DFT results

Ag2CdGeSeTe3 (Cm), +1% uniaxial strain along [100]
functional: DFT (r2SCAN)
length of lattice vector a: 8.865 Å
unit-cell edge length b: 8.892 Å
c: 7.617 Å
density: 5.816 g/cm³
mean NN distance: 2.588 Å
smallest first-neighbour distance of selenium: 2.412 Å

monoclinic NbTaSr₂F₁₄ (Pm), +0.75% (001) biaxial strain
functional: DFT (r2SCAN)
lowest zone-center optical phonon frequency (negative if imaginary): 48.51 cm^-1
ε_∞ (isotropic average): 2.423
directionally averaged long-wavelength refractive index: 1.557

tetragonal Ta₃Ti (P4/nmm)
functional: WC
computed VBM–CBM gap: 0.00 eV

trigonal NbSn₃S₂Se₃ (P3m1)
functional: hybrid DFT (HSE06)
computed VBM–CBM gap: 0.00 eV

MoFe4 (Fmmm)
functional: DFT (r2SCAN)
remark: doubtful
atomic volume: 12.4 Å^3/atom

cubic InLiRb₂F₆ (Fm-3m)
functional: WC
lowest zone-center optical phonon frequency (negative if imaginary): 99.37 cm^-1

monoclinic HgPb₂CdSTe₃ (Pm)
functional: DFT (r2SCAN)
hole effective mass m_h* harmonically averaged over directions: 0.408 m_0
largest normal-mode wavenumber at the simulation cell's Brillouin-zone center: 261.9 cm^-1

monoclinic SnAu (P2₁/m)
functional: hybrid DFT (HSE06)
remark: doubtful: it includes the strain energy of another functional's geometry
E_form: -0.09 eV atom⁻¹
lab value: SnAu (hexagonal, P63/mmc): formation enthalpy -30.5 kJ/mol, or -0.158 eV/atom (298 K)

wurtzite magnesium telluride (P6₃mc), pressurized to 1 GPa
functional: DFT (r2SCAN)
length of lattice vector a: 4.535 Å
c: 7.389 Å
density: 3.834 g/cm³
mean NN distance: 2.774 Å
smallest first-neighbour distance of tellurium: 2.774 Å
maximum first-shell Te–neighbour separation r_max: 2.779 Å
lab value: MgTe (wurtzite, P63mc) at ambient pressure: a = 4.54, c = 7.39 Å (298 K), density 3.85 g/cm³

monoclinic Si₄Ge₂SnC (Cm)
functional: PET-OMat-S (machine-learned potential)
bulk modulus B: 57 GPa

InGa2Te2 (Cm)
functional: r2SCAN+SOC
DOS within ~0.4 eV of E_F: 0.306 states/eV per atom

rhombohedral AuSiAs (R3m), +1.5% uniaxial strain parallel to [11-20]
functional: DFT (r2SCAN)
length of lattice vector a: 3.654 Å
c: 17.65 Å
density: 7.256 g/cm³
mean NN distance: 2.333 Å
smallest first-neighbour distance of gold: 2.313 Å
maximum first-shell Au–neighbour separation r_max: 2.488 Å

tetragonal In₂CuAsSe₂ (I-4m2), biaxially strained by +3% in the (001) plane, cell otherwise fixed
functional: MACE-MPA-0 (machine-learned potential)
E_strain: 15.28 meV per atom
average of the two in-plane principal stresses (tension taken as positive): 2.856 GPa

hexagonal Y₂NS (P6₃/mmc)
functional: LAK
remark: doubtful: it includes the strain energy of another functional's geometry
E_form: -2.02 eV atom⁻¹

triclinic titanium trialuminide (P-1)
functional: PET-OMat-S (machine-learned potential)
largest normal-mode wavenumber at the simulation cell's Brillouin-zone center: 354.9 cm^-1

KScGeBr3Cl3 (P1)
functional: hybrid DFT (HSE06)
computed VBM–CBM gap: 4.07 eV